Calculated properties

CaIrZnH₆ in F4̄3m, NSP calculation by DFT-r2SCAN -> E_form -0.26 eV per atom
digallium trisulfide in Cm by DFT-r2SCAN -> E_form -0.76 eV per atom; vs observed: Ga2S3 (Cc): formation enthalpy = -122.8 kcal/mol, or -1.065 eV/atom (298 K)
InMo₃Se₃ in P6₃/m by r2SCAN+rVV10 -> E_form -0.50 eV per atom
LaBiI₂Cl in P3̄m1 by DFT-r2SCAN -> E_form -1.55 eV per atom
CaMnAs₂ in Imm2 by DFT-r2SCAN -> E_form -0.90 eV per atom
Th2SiN4 in P21/m by DFT-r2SCAN -> E_form -1.61 eV per atom
BAsS₄ in I4̄ by DFT-PBEsol -> E_form -0.17 eV per atom
YSbS in P4/nmm by DFT-r2SCAN -> E_form -1.60 eV per atom
Cs₄AgCl₃ in P4/mmm by r2SCAN+rVV10 -> E_form -1.70 eV per atom
CuSi₅P₂ in P4̄m2 by DFT-r2SCAN -> E_form -0.07 eV per atom
BaPd₃Al₂ in P6/mmm by DFT-r2SCAN -> E_form -0.80 eV per atom
BaCaSi in P4/nmm by DFT-r2SCAN -> E_form -0.54 eV per atom
VAl3 in I4/mmm by DFT-r2SCAN -> E_form -0.30 eV per atom; vs observed: VAl3 (ξ, I4/mmm): formation enthalpy = -0.286 eV/atom
Sr5Mg6Hg4P10 in C2/m by DFT-r2SCAN -> E_form -0.90 eV per atom
Pt4ZnAlSi in P4/mmm by DFT-r2SCAN -> E_form -0.80 eV per atom
CaNiC in P4/mmm by DFT-r2SCAN -> E_form -0.01 eV per atom